Calculated properties

Yb5Re2O12 [#12] | DFT (r2SCAN) | atomic volume 12.7 Å3/atom
GaCr2Ti2S8 [#44] | DFT (r2SCAN) | atomic volume 18.9 Å3/atom